Q: What does RPA on RPBE's orbitals, for r2SCAN's lowest face give for cubic Sc₃SnN (Pm3̄m, no. 221)?
A: The surface energy by the RPA is 1.33 J/m².

Q: What does RPA on RPBE's orbitals, for r2SCAN's lowest face give for tetragonal Ta₂Mo (I4/mmm, no. 139)?
A: The surface energy by the RPA is 2.97 J/m².

Q: What does RPA on RPBE's orbitals, for r2SCAN+rVV10's lowest face give for tetragonal Sr₂Ca₂P₂O (I4/mmm, no. 139)?
A: The surface energy by the RPA is 0.64 J/m².

Q: What does RPA on RPBE's orbitals, for r2SCAN's lowest face give for ScCu4Al (Cmmm)?
A: The surface energy by the RPA is 1.74 J/m².

Q: What does RPA on RPBE's orbitals, for r2SCAN's lowest face give for B2 TiOs?
A: The surface energy by the RPA is 3.55 J/m².

Task: estimate the RPA on RPBE's orbitals, for r2SCAN+rVV10's lowest face result for orthorhombic TaNi₅ (Cmmm, no. 65).
Answer: surface energy by the RPA 2.47 J/m²

Task: estimate the RPA on RPBE's orbitals, for r2SCAN+rVV10's lowest face result for antiperovskite Sc₃SnC.
Answer: surface energy by the RPA 1.51 J/m²

Q: What does RPA on RPBE's orbitals, for r2SCAN+rVV10's lowest face give for β-brass (CuZn) (Pm3̄m, no. 221)?
A: The surface energy by the RPA is 1.47 J/m².

Task: estimate the RPA on RPBE's orbitals, for r2SCAN's lowest face result for tetragonal LiPdBi (I4mm, no. 107).
Answer: surface energy by the RPA 0.55 J/m²

Q: What does RPA on RPBE's orbitals, for r2SCAN's lowest face give for orthorhombic AlSiCN (Pmn2₁, no. 31)?
A: The surface energy by the RPA is 2.40 J/m².

Q: What does RPA on RPBE's orbitals, for r2SCAN+rVV10's lowest face give for monoclinic Sr₂(O₂)F₂ (C2/m, no. 12)?
A: The surface energy by the RPA is 0.49 J/m².

Q: What does RPA on RPBE's orbitals, for r2SCAN's lowest face give for L21 Ni₂NbGa?
A: The surface energy by the RPA is 2.20 J/m².

Q: What does RPA on RPBE's orbitals, for r2SCAN's lowest face give for orthorhombic ScPd₃Au₂ (Cmmm, no. 65)?
A: The surface energy by the RPA is 1.48 J/m².

Task: estimate the RPA on RPBE's orbitals, for r2SCAN+rVV10's lowest face result for ScNi (Pm-3m).
Answer: surface energy by the RPA 1.60 J/m²

Q: What does RPA on RPBE's orbitals, for r2SCAN's lowest face give for trigonal SrZn₂Sb₂ (P3̄m1, no. 164)?
A: The surface energy by the RPA is 0.38 J/m².

Q: What does RPA on RPBE's orbitals, for r2SCAN+rVV10's lowest face give for TiMoC2 (R-3m)?
A: The surface energy by the RPA is 1.77 J/m².

Q: What does RPA on RPBE's orbitals, for r2SCAN+rVV10's lowest face give for orthorhombic TiMoB₂ (Amm2, no. 38)?
A: The surface energy by the RPA is 3.50 J/m².

Q: What does RPA on RPBE's orbitals, for r2SCAN's lowest face give for half-Heusler HfCoBi (F-43m)?
A: The surface energy by the RPA is 1.68 J/m².

Task: estimate the RPA on RPBE's orbitals, for r2SCAN's lowest face result for SrZn3Ga (I4mm).
Answer: surface energy by the RPA 0.93 J/m²

Q: What does RPA on RPBE's orbitals, for r2SCAN's lowest face give for Heusler ScNi₂Ga?
A: The surface energy by the RPA is 1.68 J/m².

Task: estimate the RPA on RPBE's orbitals, for r2SCAN's lowest face result for tetragonal Ta₃Ni₂ (I4/mmm, no. 139).
Answer: surface energy by the RPA 2.68 J/m²

Task: estimate the RPA on RPBE's orbitals, for r2SCAN's lowest face result for TlO(OH) (Pmn21).
Answer: surface energy by the RPA 0.70 J/m²

Q: What does RPA on RPBE's orbitals, for r2SCAN's lowest face give for HfSe (P-6m2)?
A: The surface energy by the RPA is 1.58 J/m².

Q: What does RPA on RPBE's orbitals, for r2SCAN's lowest face give for hexagonal niobium diboride?
A: The surface energy by the RPA is 2.14 J/m².